{"compound": "HfVCr4", "space_group": "P-3m1", "method": "GGA-PBE", "computed E_CBM − E_VBM over the mesh k-points only (may exceed the true Eg, taken as 0 if below 0.1 eV) [eV]": 0.00}
{"compound": "Sr2VSi3", "space_group": "Fddd", "method": "GGA-PBE", "computed E_CBM − E_VBM over the mesh k-points only (may exceed the true Eg, taken as 0 if below 0.1 eV) [eV]": 0.00}
{"compound": "Mg3Fe2Ga7", "space_group": "C2/c", "method": "GGA-PBE", "computed E_CBM − E_VBM over the mesh k-points only (may exceed the true Eg, taken as 0 if below 0.1 eV) [eV]": 0.00}
{"compound": "Ca2Cr15Ga2", "space_group": "R-3m", "method": "GGA-PBE", "computed E_CBM − E_VBM over the mesh k-points only (may exceed the true Eg, taken as 0 if below 0.1 eV) [eV]": 0.00}